First-principles data

Q: What does r2SCAN+rVV10 give for MnKCl$_3$ (Imma)?
A: The average volume per atom is 24.1 A^3/atom.